Computed values

Ca6Pd2Ge (space group #189)
functional: DFT (r2SCAN)
N(E) within ~0.2 eV of EF: 0.594 states/eV per atom